DFT results

According to r2SCAN+rVV10, the Cu₃TaSe₄(101) surface [I4̄2m, #121] (remark: may be polar) has a surface energy per unit area of 0.37 J m⁻².
At the r2SCAN level, SnGeSi2 [I-42d] shows a mass density of 4.26 g/cm³, an energy relative to competing phases of 100 meV per atom and an energy of cohesion of 4.01 eV atom⁻¹.